| compound | symmetry | system | method | computed E_gap [eV] |
|---|---|---|---|---|
| Al7 Ca1 Mg1 Sr1 | P-4m2 | P = 8 GPa | GGA-PBEsol | 0.00 |
| Au2 Ga1 Pd1 Sc4 | R-3m | - | HSE | 0.00 |